DFT results

Q: What does EAM (force field) give for Fe7Pd [#65] (+2% uniaxial strain along [100])?
A: The E(ε) − E(0) is 1.660 meV per atom and the applied uniaxial stress (σ > 0 for tension) is 2.179 GPa.

Task: estimate the PET-MAD-S 1.6 (machine-learned potential) result for Si2GeSn [#6] (+3% biaxial strain in the (010) plane).
Answer: E(ε) − E(0) 18.32 meV per atom and mean in-plane stress (negative in compression) 3.871 GPa

Task: estimate the PET-OMAD-S+D3(BJ) (machine-learned potential) result for ScCu2InO4 [#164] (-3% biaxial strain in the (0001) plane, other dimensions held).
Answer: E(ε) − E(0) 21.32 meV per atom and mean in-plane stress (negative in compression) -9.468 GPa

Task: estimate the PET-OMAD-S (machine-learned potential) result for low clinoenstatite magnesium metasilicate (+2.25% shear strain between [010] and [001]).
Answer: E(ε) − E(0) 1.223 meV per atom and shear stress 1.679 GPa

Task: estimate the PET-OMat-S (machine-learned potential) result for copper(I) chromite [#12] (+2.4% uniaxial strain along [001], other dimensions held) (remark: doubtful).
Answer: E(ε) − E(0) 7.494 meV per atom and applied uniaxial stress (σ > 0 for tension) 8.644 GPa

Task: estimate the PBE result for SnGe2Se2Te [#156] (+1.5% uniaxial strain along [11-20]).
Answer: E(ε) − E(0) 1.037 meV per atom and applied uniaxial stress (σ > 0 for tension) 0.876 GPa

Q: What does BLYP give for wurtzite aluminium phosphide [#186] (+2% uniaxial strain along [1-100])?
A: The E(ε) − E(0) is 3.347 meV per atom and the applied uniaxial stress (σ > 0 for tension) is 2.422 GPa.

Q: What does MACE-MPA-0 (machine-learned potential) give for zinc tungsten oxide [#13] (+1% biaxial strain in the (001) plane, other dimensions held)?
A: The E(ε) − E(0) is 2.000 meV per atom and the mean in-plane stress (negative in compression) is 2.666 GPa.

Q: What does PBE+D3(BJ) give for GeSiC2 [#187] (+1.5% biaxial strain in the (0001) plane)?
A: The E(ε) − E(0) is 12.05 meV per atom and the mean in-plane stress (negative in compression) is 8.598 GPa.

Task: estimate the SCAN result for a two-dimensional (2D) nanosheet of antimony(III) sulfide (+0.5% biaxial strain in its plane).
Answer: E(ε) − E(0) 0.187 meV per atom and average in-plane stress (tensile positive) 0.537 N/m

Task: estimate the r²SCAN result for SiGe5N8 [#6] (+0.75% uniaxial strain along [001]).
Answer: E(ε) − E(0) 0.484 meV per atom and applied uniaxial stress (σ > 0 for tension) 1.927 GPa

Q: What does PBEsol give for hexagonal trisodium antimonide [#194] (+2.4% biaxial strain in the (11-20) plane)?
A: The E(ε) − E(0) is 3.200 meV per atom and the mean in-plane stress (negative in compression) is 0.974 GPa.

Task: estimate the SevenNet-0 (machine-learned potential) result for RuPt4 [#139] (+1.5% biaxial strain in the (001) plane, other dimensions held).
Answer: E(ε) − E(0) 11.17 meV per atom and mean in-plane stress (negative in compression) 7.504 GPa

Q: What does PET-OMat-S (machine-learned potential) give for a two-dimensional (2D) nanosheet of TaMoSe3Te (+2% biaxial strain in its plane)?
A: The E(ε) − E(0) is 8.541 meV per atom and the average in-plane stress (tensile positive) is 1.985 N/m.

Task: estimate the rigid-ion Morse (force field) result for SnSiO4 [Cmmm] (-0.5% uniaxial strain along [100]).
Answer: E(ε) − E(0) 0.254 meV per atom and applied uniaxial stress (σ > 0 for tension) -1.611 GPa

Q: What does LDA give for wurtzite zinc(II) sulfide (-3% uniaxial strain along [11-20], other dimensions held)?
A: The E(ε) − E(0) is 7.135 meV per atom and the applied uniaxial stress (σ > 0 for tension) is -4.089 GPa.

Q: What does SevenNet-0 (machine-learned potential) give for HfTi3NbN5 [#160] (-1% biaxial strain in the (0001) plane)?
A: The E(ε) − E(0) is 1.801 meV per atom and the mean in-plane stress (negative in compression) is -2.789 GPa.

Task: estimate the MACE-MPA-0 (machine-learned potential) result for Li2Ag3 [#139] (+2.4% biaxial strain in the (001) plane).
Answer: E(ε) − E(0) 1.933 meV per atom and mean in-plane stress (negative in compression) 0.809 GPa

Q: What does SevenNet-l3i5 (machine-learned potential) give for RhCo3 [P21/m] (-1.5% biaxial strain in the (100) plane)?
A: The E(ε) − E(0) is 3.377 meV per atom and the mean in-plane stress (negative in compression) is -3.006 GPa.

Q: What does PBEsol give for In4P2AsSb [#115] (-1.5% biaxial strain in the (001) plane)?
A: The E(ε) − E(0) is 3.164 meV per atom and the mean in-plane stress (negative in compression) is -1.204 GPa.

Task: estimate the PET-MAD-S 1.6 (machine-learned potential) result for RbNaLi2O2 [#31] (+2.4% uniaxial strain along [001]).
Answer: E(ε) − E(0) 0.680 meV per atom and applied uniaxial stress (σ > 0 for tension) 0.564 GPa

Q: What does LDA give for cubic Rb3Bi [#225] (+0.75% uniaxial strain along [111])?
A: The E(ε) − E(0) is 0.264 meV per atom and the applied uniaxial stress (σ > 0 for tension) is 0.254 GPa.

Q: What does LDA give for hafnium zirconate [#115] (+0.8% uniaxial strain along [110])?
A: The E(ε) − E(0) is 0.921 meV per atom and the applied uniaxial stress (σ > 0 for tension) is 3.804 GPa.

Q: What does PBE+D3(BJ) give for gallium(III) arsenide (-4.5% uniaxial strain along [111])?
A: The E(ε) − E(0) is 18.84 meV per atom and the applied uniaxial stress (σ > 0 for tension) is -5.751 GPa.

Task: estimate the MACE-MPA-0 (machine-learned potential) result for V6PN2 [#162] (+2.25% shear strain between [11-20] and [1-100]).
Answer: E(ε) − E(0) 1.051 meV per atom and shear stress 1.279 GPa

Q: What does PET-OMAD-S (machine-learned potential) give for In5PSb4 [R3m] (-2.25% uniaxial strain along [0001])?
A: The E(ε) − E(0) is 3.778 meV per atom and the applied uniaxial stress (σ > 0 for tension) is -1.582 GPa.

Task: estimate the PBEsol result for Ru3Rh2Al5 [#123] (+1% biaxial strain in the (100) plane).
Answer: E(ε) − E(0) 3.069 meV per atom and mean in-plane stress (negative in compression) 3.700 GPa

Q: What does PBE give for PdCuSn8 [#21] (+2.4% uniaxial strain along [100]) (remark: doubtful)?
A: The E(ε) − E(0) is 1.493 meV per atom.

Q: What does PBEsol give for ZrHfGeN [R3m] (-1.5% uniaxial strain along [0001]) (remark: doubtful)?
A: The E(ε) − E(0) is 1.345 meV per atom.

Q: What does GFN1-xTB (tight binding) give for HfTi3O8 [#21] (+0.75% uniaxial strain along [100])?
A: The E(ε) − E(0) is 0.302 meV per atom and the applied uniaxial stress (σ > 0 for tension) is 1.205 GPa.

Q: What does CHGNet 0.3.0 (machine-learned potential) give for Ba2Bi2O5 [P21/c] (-1.2% biaxial strain in the (001) plane)?
A: The E(ε) − E(0) is 1.213 meV per atom and the mean in-plane stress (negative in compression) is -0.812 GPa.

Task: estimate the PET-OMAD-S (machine-learned potential) result for Ga5P2As2Sb [#160] (-3% biaxial strain in the (0001) plane).
Answer: E(ε) − E(0) 19.00 meV per atom and mean in-plane stress (negative in compression) -4.685 GPa